We ran DFT (PBEsol) on ZrSiCSn [Pmn21] and found that its formation enthalpy is 0.04 eV atom⁻¹.
We ran DFT (PBE) on Ba2ZrSi2O8 [P4bm] (+3% biaxial strain in the (001) plane) and found that its V/N is 16.3 Å3/atom.
We ran PET-MAD-S 1.6 (machine-learned potential) on Cu₃Se₂ [#35] ((001)-plane biaxial strain: -3.6%, cell clamped out of plane) and found that its ΔE vs. the undeformed cell is 25.03 meV/atom and its avg. in-plane stress (+ = tension) is -6.970 GPa.
When Co2TeO6 [P42/mnm] is calculated with PBE+U, the unit-cell parameter a is 4.569 Å and the length of lattice vector c is 9.220 Å.